An ordered monolayer of the alkene C12H7F17 (C-H* + R-CH=CH2 → C-CH2CH2R*, R = 1H,1H,2H,2H-perfluorodecyl) on diamond(111) with complete H termination of the top C atoms, one H each (3.65 × 10¹⁴ molecules/cm², 2 per cell) was studied in rev-vdW-DF2 (remark: this kind of calculation missed its lab check; such tilts were far too large), where its average angle between the molecular tails and the surface normal equals 31.5 deg.

A free-standing 0.69 nm thick (111) film of purple plague (AuAl2) in #225 (atomic layers: 6, termination: Al on Au (both faces), unrelaxed first interlayer spacing: 0.87 Å, temperature: 300 K, current direction: [10-1]) was studied in RPBE on rescaled r2SCAN geometries (remark: not checked against measurements), where its ballistic conductance normalised to width equals 7.04 G₀/nm, its ballistic Landauer conductance per cross-sectional area G/A equals 0.775 ×10¹⁵ S/m², its ballistic G/A as a fraction of the bulk value equals 1.11 and its fraction of bulk conductivity at the same constant scattering time equals 0.725.

Hf(NEtMe)4 adsorbed on GaN(0001), with NH2 on three in four of the top Ga atoms and NH3 on the rest (molecular adsorbate, areal density 0.95 nm⁻²) was studied in HSE06-D3//r2SCAN+rVV10 (remark: not checked against measurements; the slab has an unscreened polarization field), where its adsorption energy E_ads (negative = exothermic) equals -0.98 eV.

adsorbed [Ir(acac)(CO)] on the (100) surface of iridium (acac: acetylacetonate) was studied in rev-vdW-DF2 (remark: this method missed its lab check), where its formation energy w.r.t. Ir(s) + CH4(g) + H2O(g) + H2(g) equals 5.03 eV.

An O atom (bonded to 4 In; 2.81 Å from the defect) at an O vacancy with one H 3.7 Å away (charge -1; as H on metal; the missing O was bonded to 2 In and 2 Zn; the metals nearest to the vacant site are Zn at 1.8 Å, In at 2.0 Å, Zn at 2.3 Å, In at 2.7 Å and In at 3.4 Å) in amorphous oxide with a metal composition of In:Ga:Zn = 5:1:6 was studied in r2SCAN (remark: not checked against measurements; a learned potential made the glass; it may ionize in a larger cell; metals trap two of the electrons, and in HSE06 such forms are almost never as stable as charge +1; without the cell's charged background, about 0.2 eV higher per unit of positive charge; with the core hole its sign may differ), where its initial-state ΔBE(O 1s) vs. the O mean in the defect-free film equals -0.23 eV and its initial-state ΔBE(O 1s) vs. the same atom without the defect equals -0.20 eV.

Within r2SCAN-D4/SMD//B3LYP-D4, aqueous Si-Br bond hydrolysis in the halogen-etched Si model cluster Si(SiH3)3-Br (with 1 more explicit water, in pure H2O, adduct-forming associative path) (remark: this method missed its lab check; rough, as its top isn't a saddle) is found to have a largest free energy barrier at 25 °C measured from the reactants or any preceding minimum of 64.3 kJ/mol and a decadic logarithm of the Eyring–Polanyi rate per bond in s⁻¹ at 25 °C in neat water of 1.5.

the aqueous [Co(H3SiO4)(OH)(H2O)4]⁺ ion (octahedral, singlet, ligand bound by 1 O, protonated at O ×3; ligand, in any protonation state: silicate) was studied in ωB97M-V/SMD//B3LYP-D4 with 12 explicit outer waters, where its total outer-water charge (IAO) equals 0.40 e.

A C atom (bonded to 3 H and C; one of 4 alike) of intact adsorbed SiH2(NEt2)2 on OH-terminated amorphous InGaZnO4 (6.9 OH nm⁻²) (adsorbed at an areal density of 0.43/nm²) was studied in r2SCAN ΔSCF on r2SCAN+rVV10 geometries (remark: its lab check passed, but had no case like this; one small patch, and a learned potential made the glass; the surface is metastable, as it has a lower form; at best metastable, as a reacted form is lower; a bond of the surface opens), where its BE(C 1s) relative to E_vac of the surface prior to adsorption (single-line experimental calibration) equals 289.46 eV.

W on Hf's site next to interstitial H in HfZrO4 in Pc (polar orthorhombic phase, Hf and Zr in alternate (001) planes, charge +1, spin 1, about C1 symmetry, nucleus: Hf with 7 O at 2.04 to 2.26 Å, 3.48 Å from the atom with the most spin) was studied in PBEsol on HSE06 geometries, where its integrated spin magnetization in the atom's Voronoi volume equals 0.007 electrons.

near-interfacial O_i defect in an a-HfO2/a-In3GaZn2O8 stack (depth 1.4 Å in a-HfO2 from interface 2, q = 0: 2 Hf and 1 O neighbours, q = -2: 2 Hf and 1 Zn neighbours) was studied in HSE06 (remark: one site in one model; the defect moves or rebonds away from this site), where its total spin moment in charge state -1 equals 1 μ_B, its minimum bond length at the O atom (O–Zn bond), charge state -1 equals 2.116 angstrom, its IAO atomic charge of O for the defect in charge state -1 equals -0.67 e and its max. Hirshfeld spin per atom (O, q = -1) equals 0.56 μ_B.

Within LAK on r2SCAN geometries, a Zn atom (bonded to 4 O at 1.88 to 1.96 Å) in amorphous In-Zn mixed oxide with a molar In-to-Zn ratio of 1:3 (quenched, defect-free, sample ID 6) (remark: such values missed their lab check; a learned potential made the glass; the sign means little, as η is near 1) is found to have a ⁶⁷Zn NQCC (C_Q) of -14.9 MHz.

B on C's site next to Si on C's site in 4H-SiC in P63mc (4H polytype, charge 0, spin 1/2, on the quasi-cubic site of C and the quasi-cubic site of C, about C1 symmetry, nucleus: Si with 4 C at 1.88 to 1.89 Å, 4.78 Å from the atom with the most spin) was studied in r2SCAN on HSE06 geometries, where its integrated spin magnetization in the atom's Voronoi volume equals 0.011 electrons.

Within optB88-vdW//rev-vdW-DF2, HCl adsorbed on Al-terminated Al3Ti(110) precovered with 11.4 Cl per nm² (1.4 nm² cell) (remark: the same calculation in rev-vdW-DF2 missed its lab check on clean surfaces; the surface itself rearranges; the layer rearranges into a lower form than its reference; an adsorbed state may be short-lived; the layer has a lower arrangement that the search missed; may include a further rebuilding of the surface) is found to have an E_ads (negative if bound) of -0.31 eV and a change in adsorption energy relative to the clean surface (positive = weaker binding) of -0.04 eV.

An O atom (bonded to 1 Ga and 2 Zn; to 1 Ga and 3 Zn without the defect; 2.84 Å from the defect) at an O vacancy holding one H (charge +1; as H on metal; the missing O was bonded to 1 Ga and 3 Zn; nearest metals Zn at 1.9 Å, Zn at 1.9 Å, Ga at 2.4 Å, Zn at 3.0 Å and Ga at 3.4 Å) in amorphous In-Ga-Zn oxide (In:Ga:Zn = 1:3:2) was studied in r2SCAN (remark: such values missed their lab check; a learned potential made the glass), where its ¹⁷O quadrupolar coupling constant C_Q equals 5.32 MHz and its quadrupole asymmetry parameter η equals 0.44.

An O atom (bonded to 2 In and 1 Ga; to 3 In and 1 Ga without the defect; 3.43 Å from the defect) at interstitial H (charge +1; as a hydroxyl; nearest metals In at 2.3 Å, In at 2.5 Å, In at 2.8 Å, In at 2.8 Å and In at 2.8 Å) in amorphous In-Ga mixed oxide with a molar In-to-Ga ratio of 2:1 was studied in r2SCAN (remark: such values missed their lab check; a learned potential made the glass), where its ¹⁷O quadrupolar coupling constant C_Q equals 4.89 MHz and its quadrupole asymmetry parameter η equals 0.16.

oxygen vacancy (V_O) in amorphous indium zinc oxide with In:Zn = 5:1 (174-atom supercell, sample 6) was studied in HSE06 (relaxed in HSE06) + transition-state theory with r2SCAN prefactors (remark: a learned potential made the glass; not checked against measurements), where its log10 of the frequency factor D_0 for diffusion in cm²/s, charge +2, 100–400 °C equals -0.8.

Randomly placed Ag atoms on Al sites in nickel monoaluminide (NiAl) in #221 (mean over directions with stationary atoms, defect-to-lattice-site ratio 6.1:100, or 12% of the aluminum positions) was studied in PBEsol + Kubo-Greenwood, where its residual resistivity ρ_0 equals 10.2 μΩ cm and its residual resistivity per unit defect concentration equals 1.7 μΩ cm per % of sites.

Within PBEsol on r2SCAN+rVV10 geometries, a tetragonal P4mm PbZr0.5Ti0.5O3(001) ferroelectric capacitor with Ni(001) electrodes under short-circuit boundary conditions (16 cation planes thick, ending in (Zr,Ti)O2 below and PbO above, ordered alloy, fcc Ni strained to fit the film, single domain, polarized toward the top interface) (remark: not checked against measurements) is found to have an out-of-plane internal field E_int in the film (positive if parallel to the polarization) of -1.3 MV/cm.

Within r2SCAN+rVV10//rev-vdW-DF2, the reaction Rh(CH2CHCHCH2)(Cp)* → Rh(cyclo[CCHCHCHCH])(CH2CHCHCH2)* + H* on Rh(111) precovered with 5.7 NH per nm² (supercell area of 1.57 nm²) (remark: the same calculation in rev-vdW-DF2 missed its lab check on clean surfaces' barriers; the slab's lower magnetic state isn't used) is found to have an E_a,app (from the gas-phase reactant) of -1.07 eV and a change in transition-state energy from the clean surface, with both energies relative to the gas of 1.67 eV.

AlN in the flat-layer P6_3/mmc-type hexagonal structure (planarity imposed), with Zn on 16.7% and Hf on 16.7% of cation sites (Al32Zn8Hf8N48 SQS supercell, one configuration, coherent with wurtzite (0001) at +2% biaxial strain) was studied in r2SCAN+rVV10 (remark: not checked against measurements), where its relative energy with respect to the wurtzite film equals 198.5 meV per formula unit.

Within r2SCAN, diffusion of interstitial Cl in hexagonal germanium dioxide (path: the lowest for long-range travel along one line, charge -1) (remark: a rival form or path lies close; not checked against measurements) is found to have a lowest principal component of the activation elastic dipole tensor, transition state minus the orientation average of the ground state (positive if the crystal expands) of -3.1 eV, a ΔP_2 (ΔP_1 ≤ ΔP_2 ≤ ΔP_3), principal values of the saddle-point elastic dipole minus the orientation-averaged ground-state dipole, positive = expansive of 1.2 eV and a max. principal value of the migration dipole tensor, transition state minus orientational average of the ground state (> 0 for expansion) of 3.0 eV.

Within HSE06//r2SCAN+rVV10, the reaction OH(surface) + HBr(g) → Br(surface) + H2O(g) on hydroxylated m-ZrO2(001) (7.5 bridging OH nm⁻²) after exchange of 7.5 OH nm⁻² for Br (1.07 nm² supercell) (remark: not checked against measurements) is found to have an integral reaction energy at this coverage, averaged from zero coverage of 0.22 eV and a coverage-averaged reaction energy, 5.6 nm⁻² → this coverage of 0.74 eV.

Within PBEsol on HSE06 geometries, the Li_Al-Li_Al associate in aluminum nitride (AlN) (q = -1, S = 1/2, approximately C1 symmetry) (remark: the ground state is unsure) is found to have a total aluminum spin population of 0.06 electrons, a total lithium spin population of 0.06 electrons and a total nitrogen spin population of 0.88 electrons.

Within HSE06 on r2SCAN geometries, a Ga atom (bonded to 4 O; 3.31 Å from the defect) at an O vacancy (charge 0; the missing O was bonded to 2 Ga and 1 Zn; nearest metals Ga at 1.4 Å, Ga at 1.6 Å, Zn at 2.4 Å, Ga at 3.1 Å and Ga at 3.3 Å) in amorphous Ga-Zn mixed oxide with a molar Ga-to-Zn ratio of 2:1 (remark: such values missed their lab check; a learned potential made the glass) is found to have a ⁷¹Ga quadrupole coupling constant (C_Q) of -16.6 MHz.

HfO2 (polar orthorhombic Pca2₁) doped with Sc on 6.25% of the cation sublattice and charge-balanced by vacancies on 1.56% of O sites (epitaxially strained to the (001) plane of the polar phase at +3% biaxial strain, in its own lowest-energy orientation, single Hf30Sc2O63 SQS) was studied in HSE06 on r2SCAN+rVV10 geometries (remark: not checked against measurements), where its ΔE relative to the polar Pca2_1 film equals -22.9 meV per formula unit.

Within r2SCAN+rVV10, a surface Hf atom (bonded to 7 O; 1.4 Å below the adsorbate-free surface's top heavy atom) beside reacted XeF2 (split into Xe (with no bond to the surface) and 2 × F (on Hf)) on hydroxylated (001) surface of monoclinic HfO2 with 7.6 bridging OH groups per nm² (adsorbed at an areal density of 0.95/nm²) (remark: other products may be lower) is found to have a smallest bond length d(Hf–O) of 1.95 angstrom and a largest bonded Hf–O distance of 2.48 angstrom.

The Cd_In-P_In associate in indium phosphide (InP) (charge +1, atom: In with 4 P at 2.54 to 2.66 Å, 4.1 Å from the defect) was studied in r2SCAN ΔSCF (remark: such values missed their lab check, which had only other elements; one k-point can split like atoms by about 0.3 eV), where its change in indium 3d binding energy from its perfect-crystal value equals 0.39 eV, its initial-state contribution to the In 3d core-level shift relative to the perfect crystal equals 0.40 eV and its final-state relaxation contribution to the In 3d BE shift from the perfect-lattice value equals -0.01 eV.

Within r2SCAN, the recoil ejection of ZnF from the surface of wz-ZnO(10-10) (bare, then O exchanged for 2 F, 6.0/nm²) (Zn at z_top − 0.75 Å (z_top = highest atom), ZnF kicked as one unit along the outward normal with its shared ligands, bonded to the surface via 1 Zn-O, 2 Zn-F and 1 F-Zn, A = 1.34 nm², T = 0 K) (remark: not checked against measurements) is found to have a ΔE for removal of neutral ZnF to infinity (all atoms frozen) of 8.42 eV.

The reaction Ga(CH3)3(g) → Ga(CH3)2* + CH3* (dissociative adsorption; Ga(CH3)2 goes to the N atom and CH3 to the Ga atom) at two bonded surface atoms (bare Ga and bare N) on In0.25Ga0.75N(10-10) clean surface (1.39 nm² supercell) was studied in HSE06-D3(BJ)//r2SCAN+rVV10 (remark: r2SCAN+rVV10 missed its lab check on barriers; a barrierless path may exist; one random arrangement of the alloy; the saddle may be that of another motion), where its ΔE‡ (from the adsorbed state) equals 0.03 eV, its E_TS − E(separated reactants) equals -1.90 eV and its barrier for the reverse reaction equals 0.78 eV.

Within r2SCAN ΔSCF on r2SCAN+rVV10 geometries, a C atom (in C3H8N; bonded to 2 H, N and C) of the adsorbed product of the step Zr(NEtMe)4 → Zr(NEtMe)3* + NEtMe* on bare TiN(100) (coverage 0.86 per nm²) (remark: not checked against measurements; the product may have lower forms; the hole is probably overscreened in this small cell) is found to have a core-level C 1s binding-energy shift (relative to C bonded to 2 H, N and C in gaseous Zr(NEtMe)4, after adding the adsorbate-free surface's work function) of -1.65 eV and a final-state (screening) part of the C 1s shift (relative to C bonded to 2 H, N and C in gaseous Zr(NEtMe)4, after adding the adsorbate-free surface's work function) of -1.91 eV.

Hf(NH2)I3* → Hf(NH2)I2* + I* on Hf/N-terminated HfN(100) was studied in harmonic transition-state theory on r2SCAN+rVV10//rev-vdW-DF2 (remark: the same calculation in rev-vdW-DF2 missed its lab check on barriers), where its log10 k_fwd (s⁻¹) at 200 °C equals 7.1, its log10 k_fwd (s⁻¹) at 300 °C equals 8.1, its log10 k_fwd (s⁻¹) at 400 °C equals 8.8 and its log10 of the reverse rate constant in s⁻¹ at 300 °C, per site at unit coverages equals 11.2.

a shorted parallel-plate capacitor made of (0001)-oriented WZ Al0.67Sc0.33N and (111)-oriented, titanium-terminated TiN electrodes (8 cation planes thick, ordered alloy with zigzag chains of the rarer cation, rock-salt TiN strained to fit the film, single domain, with Al in place of the metal of the electrode's first plane at its top interface) was studied in PBEsol on r2SCAN+rVV10 geometries (remark: not checked against measurements; the electrode is strained by up to 5.6%; an interface reacted), where its shift in the average of the top and bottom electron barriers on switching the polarization from down to up equals 0.00 eV and its energy per unit area for upward polarization relative to downward equals -1.26 J/m².